With r2SCAN, we obtain for tetragonal Si₄C (I4̄m2) a density of states within about 0.4 eV of the Fermi level of 0.074 states/eV per atom. With PBE, we obtain for TiTaNi4 (F-43m) a density of states within about 0.4 eV of the Fermi level of 1.299 states/eV per atom and a largest spin moment on one atom of 0.002 μB. With optB88-vdW, we obtain for the neutral Hf vacancy in trigonal HfNbSnS₆ (P3m1) (simulation box of 36 atoms) a density of states within about 0.4 eV of the Fermi level of 0.486 states/eV per atom. Calculations on trigonal KNaPb₇ (P3m1) with LDA yield a density of states within about 0.4 eV of the Fermi level of 0.483 states/eV per atom. Calculations on a neutral Al vacancy (4-fold site) in SrAl4 (I4/mmm) (45-atom cell) with r2SCAN yield a density of states within about 0.4 eV of the Fermi level of 0.282 states/eV per atom. Calculations on tetragonal HfAgGe (I4/mmm) with PBE+rVV10L yield a density of states within about 0.4 eV of the Fermi level of 0.276 states/eV per atom. With LDA, we obtain for the neutral Te vacancy in rhombohedral SnSb₂S₂Te₂ (R3̄m) (simulation box of 28 atoms) a density of states within about 0.4 eV of the Fermi level of 0.394 states/eV per atom. Calculations on substitutional Te on the As site (next to 3 Mg and 1 Sn) in rhombohedral MgSnAs₂ (R3m) (1 out of 14) with PW91 yield a density of states within about 0.4 eV of the Fermi level of 0.133 states/eV per atom. Calculations on substitutional Sn on the Al site (site 2 of 2) in tetragonal Al₃In (I4/mmm) (1 out of 24) with rev-vdW-DF2 yield a density of states within about 0.4 eV of the Fermi level of 0.458 states/eV per atom. Calculations on hcp Cd ((0001) biaxial strain, ε∥ = +2%) with PBE (remark: doubtful) yield a density of states within about 0.4 eV of the Fermi level of 0.337 states/eV per atom. Calculations on orthorhombic Ti₄CN₃ (Cmmm) with RPBE yield a density of states within about 0.4 eV of the Fermi level of 0.372 states/eV per atom. Calculations on As substituting for Ge (next to 1 Si and 3 Sn) in Sn2SiGe3 (P3m1) (1 in 12) with LDA yield a density of states within about 0.4 eV of the Fermi level of 0.142 states/eV per atom. With PBE, we obtain for substitutional N on the O site in tetragonal IrO₂ (P4₂/mnm) (1 out of 16) a density of states within about 0.4 eV of the Fermi level of 0.468 states/eV per atom. With r2SCAN, we obtain for Pb substituting for Bi in NdBi2O4Br (P4/mmm) (1 in 8) a density of states within about 0.4 eV of the Fermi level of 0.436 states/eV per atom, a spin polarisation near the Fermi level of 95.95 %, a net spin moment of the cell of 11 μB and a largest spin moment on one atom of 2.511 μB. With LDA, we obtain for the neutral O interstitial in tetragonal Si₃C (P4̄m2) (simulation box of 32 atoms) a density of states within about 0.4 eV of the Fermi level of 0.151 states/eV per atom. Calculations on substitutional Cd on the Al site (14-fold site) in monoclinic IrCu₂Al₃ (C2/m) (1 out of 12) with r2SCAN yield a density of states within about 0.4 eV of the Fermi level of 0.224 states/eV per atom. With r2SCAN, we obtain for tetragonal Th₄AsP₃Te₄ (I4̄2m) (remark: doubtful) a density of states within about 0.4 eV of the Fermi level of 0.234 states/eV per atom. Calculations on substitutional I on the Se site (3-fold site) in hexagonal Nb₄VSe₈ (P6₃/mmc) (1 out of 16) with PBEsol yield a density of states within about 0.4 eV of the Fermi level of 0.330 states/eV per atom, a spin polarisation near the Fermi level of 34.22 %, a net spin moment of the cell of 3.629 μB and a largest spin moment on one atom of 1.648 μB. Calculations on substitutional Pd on the Ag site in cubic LiAg₂Ga (Fm3̄m) (1 out of 16) with vdW-DF-C09 yield a density of states within about 0.4 eV of the Fermi level of 0.269 states/eV per atom. Calculations on the neutral Li interstitial in orthorhombic NbPS (Immm) (simulation box of 30 atoms) with r2SCAN yield a density of states within about 0.4 eV of the Fermi level of 0.441 states/eV per atom. Calculations on substitutional Ta on the Sn site in rhombohedral SnGe (R3̄m) (1 out of 14) with PBEsol (remark: doubtful) yield a density of states within about 0.4 eV of the Fermi level of 0.237 states/eV per atom. With PBE, we obtain for Zn substituting for Ag in Ca4Ag2PbBi (R-3m) (1 in 8) (remark: doubtful) a density of states within about 0.4 eV of the Fermi level of 0.262 states/eV per atom. Calculations on a neutral W-on-Si antisite (site 3 of 4) in W3MoSi8 (P2/m) (24-atom cell) with PBEsol yield a density of states within about 0.4 eV of the Fermi level of 0.334 states/eV per atom. Calculations on LiCd (P4/mmm) with LDA yield a density of states within about 0.4 eV of the Fermi level of 0.285 states/eV per atom. Calculations on Hf2Ti2NbC5 (Imm2) with LDA yield a density of states within about 0.4 eV of the Fermi level of 0.226 states/eV per atom. Calculations on substitutional S on the C site (site 1 of 4) in tetragonal Hf₇ZrC₈ (P4/mmm) (6.25% S substitution) with PBE yield a density of states within about 0.4 eV of the Fermi level of 0.167 states/eV per atom. With WC, we obtain for substitutional F on the B site in tetragonal Ti₂ReB₂ (P4/mbm) (25% F substitution) a density of states within about 0.4 eV of the Fermi level of 0.318 states/eV per atom. With PBEsol, we obtain for neutral antisite Sn on the Au sublattice in ε-AuSn₂ (simulation box of 24 atoms) a density of states within about 0.4 eV of the Fermi level of 0.377 states/eV per atom. With WC, we obtain for HfTiNbN3 (I4mm) a density of states within about 0.4 eV of the Fermi level of 0.349 states/eV per atom. Calculations on the neutral Ni vacancy in hexagonal KNi₂In₉ (P6/mmm) (simulation box of 24 atoms) with PBEsol yield a density of states within about 0.4 eV of the Fermi level of 0.380 states/eV per atom. With vdW-DF-cx, we obtain for the neutral N interstitial in hcp Hf (P6₃/mmc) (simulation box of 36 atoms) a density of states within about 0.4 eV of the Fermi level of 0.812 states/eV per atom. With PBE, we obtain for substitutional P on the N site in trigonal VZrCN (P3m1) (11.1% P substitution) a density of states within about 0.4 eV of the Fermi level of 0.647 states/eV per atom, a spin polarisation near the Fermi level of 0.03 %, a net spin moment of the cell of 0.133 μB and a largest spin moment on one atom of 0.012 μB.